Q: What does r2SCAN meta-GGA give for magnesium cadmium nitride (Mg4Cd2N) (#141)?
A: The magnetic moment per atom is 0.00 μB per atom.

Task: estimate the r2SCAN meta-GGA result for gamma-Cu3SbS3.
Answer: magnetic moment per atom 0.00 μB per atom

Task: estimate the r²SCAN+D4 result for Sb4SeS2 (#166).
Answer: magnetic moment per atom 0.00 μB per atom

Q: What does HSE06 hybrid DFT give for Sr10O(PO4)6 (#174)?
A: The magnetic moment per atom is 0.00 μB per atom.

Q: What does DFT (PBEsol) give for Sr7Zr8Sb(BO3)16 (#2) (remark: the magnetic order is undecided)?
A: The magnetic moment per atom is 0.01 μB per atom.

Task: estimate the r²SCAN+rVV10 result for Cd2Ge2SbP3 (#5).
Answer: magnetic moment per atom 0.00 μB per atom

Q: What does r2SCAN meta-GGA give for yttrium gallium silicide (Y2Ga3Si) (#25)?
A: The magnetic moment per atom is 0.00 μB per atom.

Task: estimate the r2SCAN meta-GGA result for Ti6ZnSb (P-6m2) (remark: the magnetic order is undecided).
Answer: magnetic moment per atom 0.00 μB per atom